Simulation summary

- Zn<sub>2</sub>GeSiN<sub>4</sub> [P2<sub>1</sub>, no. 4], (100) facet: r²SCAN surface energy 2.01 J/m2
- Sr2CoO4 [I4/mmm], (110) surface: r²SCAN surface energy 0.87 J/m2